Computed values

At the SOGGA11 level, Ta substituting for Sb in famatinite Cu3SbS4 (I-42m) (1 in 4) shows a DOS near EF (about ±0.4 eV) of 0.298 states/eV per atom.
At the DFT-PBEsol level, the (112̄0) facet of rhombohedral Hf₂C (No. 166) (4.9 Å film) (remark: doubtful: the average over energy may be far from the value at the Fermi level itself, and can even change the other way) shows a DOS near EF (about ±0.2 eV) of 0.914 states/eV per atom.
At the DFT-r2SCAN level, the (112̄0) facet of rhombohedral Al₃Cu₂Ni₂ (No. 160) (4.0 Å film) shows a DOS near EF (about ±0.2 eV) of 0.833 states/eV per atom.
According to DFT-r2SCAN, substitutional F on the O site (F_{O}) (site 4 of 12) in triclinic PdBaI₄O₁₂ (No. 1) (8.33% F) has a total magnetization of the cell of 1 Bohr magnetons.
At the DFT (LDA) level, rhombohedral GaF₃ (No. 166) shows a conduction-band effective mass of 0.38 m_0.
According to DFT-r2SCAN, the (110) facet of tetragonal CrSi (No. 129) (10.6 Å film) has an average nearest-neighbor distance of 2.397 Å, a vertical distance between the film's topmost and bottommost nuclei of 8.744 Å and a shortest interatomic distance d_min of 2.351 Å.
According to DFT (LDA), the (100) facet of tetragonal CrTiN (No. 129) (7.3 Å film) has a calculated band gap Eg of 0.00 eV.
At the DFT-HSE06 level, orthorhombic Ga₂Al₂Ti₂CdLi (No. 42) shows a calculated band gap Eg of 0.00 eV.
According to DFT-r2SCAN, the (010) facet of orthorhombic RuMo₂V₃ (No. 65) (12.8 Å film) has a work function φ of 4.51 eV.
At the DFT-HSE06 level, a neutral In-on-Sc antisite (site 3 of 3) in Sc3InGa2N6 (Amm2) (24-atom cell) shows a calculated largest gap near EF of 1.956 eV and a calculated energy gap between occupied and unoccupied states of 1.956 eV.
At the DFT-PBEsol level, the (110) surface of ZnTiO3 (Cmc21) (11.8 Å film) shows an E_vac − E_CBM of 4.43 eV.
According to DFT-HSE06, Mn substituting for Te in TeO2 (P212121) (1 in 8) has a calculated largest gap near EF of 2.599 eV, a calculated energy gap between occupied and unoccupied states of 2.599 eV, a total magnetization of the cell of 3 Bohr magnetons and a largest on-site spin moment of 2.833 Bohr magnetons. Experimentally, undoped TeO2 (amorphous) has an optical gap of 3.79 eV (bulk glass).
At the DFT-PBEsol level, a (100) film of LaPdSb2 (about 9 Å thick, with Sn for the outermost Sb) shows an average nearest-neighbor distance of 2.821 Å, a geometric thickness (center to center of the outermost atoms) of 7.375 Å and a separation between a replacement atom and the closest atom in the rest of the thin film of 2.621 Å.
According to DFT-HSE06, the (110) facet of monoclinic Ga₃Co₄Hf₂ (No. 12) (11.1 Å film) (remark: doubtful: it includes the strain energy of another functional's geometry) has a surface energy of 2.09 J m⁻².
According to DFT-r2SCAN, the (001) facet of orthorhombic WLa₂N₄ (No. 70) (6.6 Å film) has an ionization potential (IP) of 5.03 eV.
According to DFT (LDA), the (110) surface of TiRuFeAl (F-43m) (8.4 Å film) has a DOS near EF (about ±0.2 eV) of 0.926 states/eV per atom, a spin polarization around the Fermi energy of -36.40 % and a largest on-site spin moment of 1.796 Bohr magnetons.
At the DFT-HSE06 level, the (010) facet of orthorhombic Ga₂Zn₂Au₇ (No. 44) (12.4 Å film) (remark: doubtful: it includes the strain energy of another functional's geometry) shows a surface energy of 0.62 J m⁻².
According to DFT-PBEsol, substitutional In on the Sb site (In_{Sb}) in cubic Pt₇Sb (No. 225) (12.5% In) has a DOS near EF (about ±0.4 eV) of 1.031 states/eV per atom.
According to DFT (LDA), the (100) surface of CdZn4S5 (Imm2) (3.8 Å film) has an ionization potential (IP) of 6.37 eV.
According to DD-PBE0, a neutral S-site vacancy (V_{S}) (site 1 of 3) in hexagonal AlCdLa₃S₇ (No. 173) (24-atom cell) has a calculated largest gap near EF of 2.134 eV and a calculated energy gap between occupied and unoccupied states of 2.134 eV.
According to PET-OMat-S (machine-learned potential), a neutral native In interstitial (Inᵢ) in monoclinic Ga₂InP₃ (No. 5) (36-atom cell, from the pure elements) has a formation energy of 3.15 eV.
According to MACE-MPA-0 (machine-learned potential), monoclinic Ga₂InBaGe (No. 5) (remark: doubtful: it relaxed to a cell whose proportions differ from the given one's by over 8%) has a Voigt–Reuss–Hill shear modulus of 14.19 GPa, a Hill-averaged Young's modulus of 38.18 GPa, a polycrystalline Poisson's ratio ν (Hill average) of 0.346, a polycrystalline longitudinal elastic wave velocity vl of 3.161 km s⁻¹, a polycrystalline shear wave velocity of 1.535 km s⁻¹ and a Debye characteristic temperature from elastic data of 174.2 K.
According to DFT-PBEsol, the (100) facet of tetragonal PdNbHf (No. 129) (6.8 Å film) has a work function φ of 3.65 eV.
According to DFT-HSE06, the (100) facet of tetragonal SnCd₂SiAs₄ (No. 82) (12.0 Å film) has an E_vac − E_CBM of 3.77 eV.
At the WC level, Fe substituting for Cu in chalcopyrite CuBSe2 (I-42d) (1 in 8) shows a total magnetization of the cell of 3 Bohr magnetons and a largest on-site spin moment of 2.656 Bohr magnetons.
At the rev-vdW-DF2 level, the (001) surface of pyrite-type GeN2 (Pa-3) (4.7 Å film) shows a surface energy of 1.89 J m⁻².
At the DFT-r2SCAN level, the (100) facet of tetragonal Cu₄Ag₃ (No. 139) (7.1 Å film) shows a calculated band gap Eg of 0.00 eV.
According to DFT-r2SCAN, the (110) facet of tetragonal AgPt₅ (No. 123) (3.9 Å film) has an average nearest-neighbor distance of 2.702 Å, a vertical distance between the film's topmost and bottommost nuclei of 2.015 Å and a shortest interatomic distance d_min of 2.659 Å.
At the DFT-HSE06 level, monoclinic Al₃GaP₂Sb₂ (No. 8) shows an atomic volume of 24.6 Å3/atom.
At the DFT-PBEsol level, neutral antisite La on the K sublattice (La_{K}) in tetragonal Fe₂LaKO₆ (No. 123) (40-atom cell) shows a DOS near EF (about ±0.4 eV) of 0.317 states/eV per atom, a spin polarization around the Fermi energy of -42.66 % and a largest on-site spin moment of 2.606 Bohr magnetons.
According to DFT-PBEsol, hexagonal InRuLa (No. 189) has a bulk modulus K of 98 GPa.
According to DFT-r2SCAN, substitutional Cd on the Si site (Cd_{Si}) in tetragonal Zr₂Si (No. 140) (25% Cd) has a DOS near EF (about ±0.4 eV) of 0.685 states/eV per atom.